Computed values

Crystal  Symmetry  Functional  Remark  Result
HfAgSi  P6̄m2  r²SCAN  doubtful  Drude plasma energy (in the basal plane) 2.641 eV
HfRhPtSi  I-4m2  PBEsol  doubtful  Drude plasma energy (in the basal plane) 3.833 eV; Drude plasma energy (along c) 4.729 eV; resistivity times mean free path, ρλ (in the basal plane) 13.03 10⁻¹⁶ Ω m²